Calculated properties

oxidative addition reaction Rh(Me-amd)(CO)₂(g) + CH₄(g) → RhH(Me-amd)(CH₃)(CO)₂(g), Me-amd: N,N'-dimethylacetamidinate; transition-state theory with Eckart tunneling on PW6B95-D3(BJ)//ωB97X-D3(BJ) (remark: the same calculation in ωB97M-V missed its lab check on rates; may be far slower at low pressure); decadic logarithm of the reaction rate constant in cm³ per molecule per second at 100 °C in the high-pressure limit -36.9; decadic logarithm of the reaction rate constant in cm³ per molecule per second at 200 °C in the high-pressure limit -31.8; decadic logarithm of the reaction rate constant in cm³ per molecule per second at 300 °C in the high-pressure limit -28.4; decadic logarithm of the reaction rate constant in cm³ per molecule per second at 400 °C in the high-pressure limit -26.0
gas-phase proton-transfer reaction Sn(CH₃O)₂Cl₂ + CH₃OH → Sn(CH₃O)₃Cl + HCl; transition-state theory with Eckart tunneling on PBE0-D3(BJ)//ωB97X-D3(BJ) (remark: the same calculation in ωB97M-V missed its lab check on rates); decadic logarithm of the reaction rate constant in cm³ per molecule per second at 100 °C in the high-pressure limit -20.3; decadic logarithm of the reaction rate constant in cm³ per molecule per second at 200 °C in the high-pressure limit -19.1; decadic logarithm of the reaction rate constant in cm³ per molecule per second at 300 °C in the high-pressure limit -18.3; decadic logarithm of the reaction rate constant in cm³ per molecule per second at 400 °C in the high-pressure limit -17.7